DFT results

Formula & Case & Method & Remark & r2SCAN H2(g) dissociative chemisorption barrier [eV] \\
\hline
η-Ti3Cu3O & (111) surface & r2SCAN & on the Ti side of (111), with the saddle 0.29 eV below the gas & 0 \\